Calculated properties

At the r2SCAN+rVV10 level, GaAs(110) slab, initially bare, with Cl surface coverage of 17.7 atoms per square nanometre (cell area 1.35 nm²) (remark: a rebuilt layer, which a real surface needn't reach; from a provisional projection) shows an average ICOHP of the intact As–Ga back bonds before surface modification (lifted surface As bonded to 2 added Cl) of -5.55 eV and a mean ICOHP per surviving As–Ga back bond on the modified surface (lifted surface As bonded to 2 of the added Cl atoms) of -4.88 eV.
According to r2SCAN+rVV10, initially bare GaN(10-10), after adsorbing 3.0 HF per nm² (0.99 nm² cell) (remark: from a provisional projection) has an initial mean ICOHP of intact N–Ga backbonds, surface N later bonded to 1 added H of -7.05 eV and an average N-Ga back-bond ICOHP after surface modification (unbroken bonds, surface N with 1 added H) of -5.62 eV.
At the r2SCAN+rVV10 level, a reconstruction of the clean β-phase Ga2O3 (010) face, after HF adsorption (2.9 molecules nm⁻²) (cell area 1.37 nm²) (remark: a rebuilt layer, which a real surface needn't reach; from a provisional projection) shows an initial mean ICOHP of intact O–Ga backbonds, surface O later bonded to 1 added H of -6.64 eV and an average O-Ga back-bond ICOHP after surface modification (unbroken bonds, surface O with 1 added H) of -5.06 eV.